crystal; space group; functional; result
Sc6MnRh5; Immm; DFT (r2SCAN); net spin moment 0.3 μB/atom
InSCl; P21/c; r2SCAN+rVV10; "shear modulus of elasticity 14.5 GPa; modulus of elasticity in tension 36.9 GPa; Poisson ratio (ν) 0.27; mass density 4.12 g/cm³; incompressibility K 21.8 GPa; universal elastic anisotropy index 3.4"
LiSi; I41/a; DFT (r2SCAN); "smallest silicon–silicon separation d_min 2.41 Å; minimum Li–Si interatomic distance 2.62 Å"
Tl2SbF5; Cmcm; r2SCAN+rVV10; "in-plane m_e* 0.41 m_e; electron density-of-states effective mass 0.70 m_e; effective density of states in the conduction band at 300 K 1.5e+19 cm⁻³; energy of the next conduction band above the lowest one 0.14 eV; m_h* 1.9 m_e; intralayer hole effective mass 1.6 m_e"
LaGaSn; P3m1; DFT (r2SCAN); "average Bader volume of La 24.8 Å^3; average Bader volume of Ga 23.9 Å^3; average Bader volume of Sn 32.7 Å^3"
Zr6Ru5Al7; P63/mcm; DFT (r2SCAN); "zirconium 4d occupation number per atom 3.0; DOS-weighted average of E − E_F over occupied Zr 4d states -1.92 eV; ruthenium 4d occupation number per atom 7.4; DOS-weighted average of E − E_F over occupied Ru 4d states -2.36 eV; aluminum 3p occupation number per atom 2.3; DOS-weighted average of E − E_F over occupied Al 3p states -2.92 eV"
PaSBr3; C2/m; r2SCAN+rVV10; band center ε_4p − E_VBM of occupied Br states -1.97 eV
CaAg2SiF8; P2/m; r2SCAN shifted to the HSE06 gap; "direct-transition absorption onset at α = 1 × 10⁴ cm⁻¹ 4.99 eV; theoretical excess of the optical onset over the energy gap 0.92 eV; direct-transition absorption onset at α = 10 × 10⁴ cm⁻¹ 7.51 eV; α_dir(589 nm) 0.00 per μm; theoretical maximum power conversion efficiency of a 0.5 μm thick solar cell from direct absorption 0.0 %"
Cs2ScTe3O12; R-3m; DFT (r2SCAN); "average Bader charge of Cs 0.91 e; average Bader charge of Sc 2.17 e; average Bader charge of Te 3.50 e; average Bader charge of O -1.21 e"
Zr2CoPd; C2/m; DFT (r2SCAN); "intraband plasma frequency 2.34 eV; Fermi-surface rms average of v_F 2.74 ×10⁵ m/s; ρλ 27.2 ×10⁻¹⁶ Ω m²; ω_p,min 2.05 eV; max. plasma freq. 2.68 eV; ρλ product along the best axis 22.9 ×10⁻¹⁶ Ω m²"
C14H10CuN4O6S2; P-1; r2SCAN+rVV10; "minimum O–H interatomic distance 0.98 Å; minimum C–H interatomic distance 1.08 Å; minimum C–O interatomic distance 1.25 Å; smallest nitrogen–nitrogen separation d_min 1.28 Å; minimum C–N interatomic distance 1.37 Å; smallest carbon–carbon separation d_min 1.38 Å"
CaMnTi2O6; P42mc; r2SCAN+U shifted to the HSE06 gap; "direct-transition absorption onset at α = 1 × 10⁴ cm⁻¹ 3.01 eV; theoretical excess of the optical onset over the energy gap 0.45 eV; direct-transition absorption onset at α = 10 × 10⁴ cm⁻¹ 3.85 eV; α_dir(589 nm) 0.00 per μm; theoretical maximum power conversion efficiency of a 0.5 μm thick solar cell from direct absorption 3.8 %"
SmB6O8[B(OH)3](OH)5; P-1; r2SCAN+rVV10; "oxygen 2p occupation number per atom 4.9; band center ε_2p − E_VBM of occupied O states -3.25 eV"
ZnMnCr2O6; R3; r2SCAN+U; "average Bader volume of Zn 8.7 Å^3; average Bader volume of Mn 6.8 Å^3; average Bader volume of Cr 7.7 Å^3; average Bader volume of O 11.1 Å^3"
CuOsBr6; C2/m; r2SCAN+U+rVV10; "copper 3d occupation number per atom 9.5; band center ε_3d − E_VBM of occupied Cu states -3.95 eV; osmium 5d occupation number per atom 6.3; band center ε_5d − E_VBM of occupied Os states -2.75 eV; bromine 4p occupation number per atom 5.3; band center ε_4p − E_VBM of occupied Br states -2.64 eV"
C6H6Cl2KNO3S; P21/c; r2SCAN+rVV10; hole mass parallel to the c-axis 22 m_e
BaSnF6; R-3m; DFT (r2SCAN); "dE_g/dP 39.0 meV/GPa; theoretical change in band gap per unit volumetric strain -2.21 eV; theoretical rate of change of the minimum vertical gap with the natural logarithm of volume -2.21 eV; incompressibility K 56.5 GPa"
Ga2AlAsSe3; Cm; r2SCAN with spin–orbit coupling; "valence-band spin splitting 0.00 meV; spin splitting Δ_CB 0.00 meV; spin-splitting strength α in the conduction band 0.29 eV Å"
ScZn11Al; C2/m; DFT (r2SCAN); enthalpy of formation -0.2 eV/atom
NbNiCuAl; F-43m; DFT (r2SCAN); "aluminum 3p occupation number per atom 2.6; DOS-weighted average of E − E_F over occupied Al 3p states -3.88 eV"
Y8PdGa2; C2/m; DFT (r2SCAN); "imaginary part of the interband dielectric function at 0.5 eV 64; imaginary part of the interband dielectric function at 0.75 eV 39; imaginary part of the interband dielectric function at 1 eV 34; imaginary part of the interband dielectric function at 1.25 eV 28; imaginary part of the interband dielectric function at 1.5 eV 23; imaginary part of the interband dielectric function at 2 eV 18"
Ti4InC2; R-3m; DFT (r2SCAN); "principal component of the electric field gradient at the indium site -24.7 ×10²¹ V/m²; asymmetry parameter of the electric field gradient at In 0.00; In quadrupolar coupling constant C_Q (absolute value) 460 MHz; highest nuclear quadrupole resonance frequency of indium 76.7 MHz; principal component of the electric field gradient at the carbon site 0.19 ×10²¹ V/m²; asymmetry parameter of the electric field gradient at C 0.00"
Ti5Ge2Sb2; Cmce; DFT (r2SCAN); DOS(E_F) (with SOC) 0.56 per eV per atom
Ti3BBi; P63/mmc; DFT (r2SCAN); "imaginary part of the interband dielectric function at 3 eV 13; imaginary part of the interband dielectric function at 5 eV 12"